Computed values

At the r2SCAN level, BaAgScSe₃ (Cmcm) shows a formation energy per atom of -1.7 eV per atom. At the r2SCAN level, Ti₃Ge₂C₂ (P-3m1) shows a formation energy per atom of -0.8 eV per atom.